First-principles data

Compound; Space group; Functional; Result
Ga1 Ni9 Y2; Cmmm, No. 65; r²SCAN; "Y-4d N(E_F) per eV per Y atom 0.34; Ni-3d N(E_F) per eV per Ni atom 0.74; Ga-4s N(E_F) per eV per Ga atom 0.038; Ga-4p N(E_F) per eV per Ga atom 0.31"
Sc7 Sn1; Fm3̄m, No. 225; r²SCAN; "Sc-3d N(E_F) per eV per Sc atom 0.73; Sn-5s N(E_F) per eV per Sn atom 0.002; Sn-5p N(E_F) per eV per Sn atom 0.11"
Sr2AgPtO6; P21/c; r²SCAN; "Ag-4d N(E_F) per eV per Ag atom 0.24; Sr-4d N(E_F) per eV per Sr atom 0.065; Pt-5d N(E_F) per eV per Pt atom 1.32; O-2p N(E_F) per eV per O atom 0.42"
P3 S1 Sc8 Te4; R3̄m, No. 166; r²SCAN; "Sc-3d N(E_F) per eV per Sc atom 0.73; P-3p N(E_F) per eV per P atom 0.046; Te-5s N(E_F) per eV per Te atom 0.005; Te-5p N(E_F) per eV per Te atom 0.078; S-3p N(E_F) per eV per S atom 0.039"
Rh6 Si4 Zr1; P6̄m2, No. 187; r²SCAN; "Zr-4d N(E_F) per eV per Zr atom 0.57; Rh-4d N(E_F) per eV per Rh atom 0.37; Si-3p N(E_F) per eV per Si atom 0.14"
Cu2 Ti2 Zn1; I4/mmm, No. 139; r²SCAN; "Ti-3d N(E_F) per eV per Ti atom 0.52; Cu-3d N(E_F) per eV per Cu atom 0.069; Zn-3d N(E_F) per eV per Zn atom 0.006"
Co2 Ga1 In1; P4/mmm, No. 123; r²SCAN; "Co-3d N(E_F) per eV per Co atom 0.66; In-5s N(E_F) per eV per In atom 0.016; In-5p N(E_F) per eV per In atom 0.16; Ga-4s N(E_F) per eV per Ga atom 0.016; Ga-4p N(E_F) per eV per Ga atom 0.11"
La1 Pt2 Y1; Amm2, No. 38; r²SCAN; "La-5d N(E_F) per eV per La atom 0.75; La-4f N(E_F) per eV per La atom 0.086; Y-4d N(E_F) per eV per Y atom 0.80; Pt-5d N(E_F) per eV per Pt atom 0.11"